DFT results

With rev-vdW-DF2, we obtain for isomerization of the cyclic adsorbate cyclo[C(CH3)(O)CHCCCH]* to ring-opened CH3C(O)CHCCCH* on Rh(100) (remark: this method missed its lab check) a forward barrier E_a,fwd, referenced to the adsorbed reactant of 1.12 eV. Calculations on the reaction Ir(MeCp)(chd)* → Ir(cyclo[C(CH2)CHCHCHCH])(chd)* + H* on Ir(211) precovered with 1.6 (MeCp) per nm² (1.82 nm² cell, chd: 1,3-cyclohexadiene) with RPBE//rev-vdW-DF2 (remark: an adsorbate's ring lies on the surface, and has nearly left its metal; the reactant is unbound in this method, so this means little) yield a forward barrier E_a,fwd, referenced to the adsorbed reactant of 0.00 eV. Calculations on the reaction Ru(dmpd)2* → Ru(dmpd)* + dmpd* on Ru(10-11) (dmpd: 2,4-dimethylpentadienyl) with r2SCAN+rVV10//rev-vdW-DF2 (remark: the same calculation in rev-vdW-DF2 missed its lab check; the path may rise further; only an estimate, as no saddle converged) yield a forward barrier E_a,fwd, referenced to the adsorbed reactant of 0.12 eV and an E_TS relative to the gas-phase reactant of -2.21 eV. Calculations on the dissociation of adsorbed CH3CH2I into adsorbed C2H5 and I on O-precovered Mo(110) (10.7 O atoms per nm²) (slab cell with a surface area of 1.12 nm²) with rev-vdW-DF2 (remark: this method missed its lab check on clean surfaces' barriers; the layer has a lower arrangement that the search missed; the barrier may be too high, as the path starts above the reactants' lowest state; the layer rearranges into a higher form than its reference, and a lower one may exist) yield a forward barrier E_a,fwd, referenced to the adsorbed reactant of 0.93 eV, a reverse reaction barrier with respect to separately adsorbed products of 2.28 eV and a TS energy shift, covered minus clean surface, gas-referenced of 0.86 eV. Calculations on SiH3N(CH3)2* scission to SiH2N(CH3)2* + H* on Si-terminated CoSi2 (111) precovered by 3.4 C5H4Et (EtCp) nm⁻² (slab cell with a surface area of 1.49 nm²) with r2SCAN+rVV10//rev-vdW-DF2 (remark: the same calculation in rev-vdW-DF2 missed its lab check on clean surfaces' barriers; the layer has a lower arrangement that the search missed; the barrier may be too high, as the path starts above the reactants' lowest state) yield a forward barrier E_a,fwd, referenced to the adsorbed reactant of 1.70 eV and an E_TS relative to the gas-phase reactant of 1.28 eV. Calculations on the reaction Al(N(CH3)2)3* → Al(N(CH3)2)2* + N(CH3)2* on Al/Ni-terminated NiAl(110) precovered with 3.7 PF3 per nm² (1.64 nm² cell) with RPBE//rev-vdW-DF2 (remark: the layer rearranges into a higher form than its reference, and a lower one may exist; the reactant is unbound in this method, so this means little) yield a forward barrier E_a,fwd, referenced to the adsorbed reactant of 0.86 eV. With rev-vdW-DF2, we obtain for the reaction SiCl4* → SiCl3* + Cl* on Si-terminated C54-TiSi2(111) precovered with 3.3 (Cp) per nm² (slab cell with a surface area of 1.82 nm²) (remark: this method missed its lab check on clean surfaces' barriers) a forward barrier E_a,fwd, referenced to the adsorbed reactant of 1.07 eV and an E_TS relative to the gas-phase reactant of 0.66 eV. Calculations on the elementary step Al(CH3CH(CH2)CH3)2I(ads) → Al(CH3CH(CH2)CH3)2(ads) + I(ads) on ZrAl3(110) (D0₂₃ structure, Al termination) with RPBE//rev-vdW-DF2 yield a forward barrier E_a,fwd, referenced to the adsorbed reactant of 0.07 eV and an E_TS relative to the gas-phase reactant of -0.18 eV.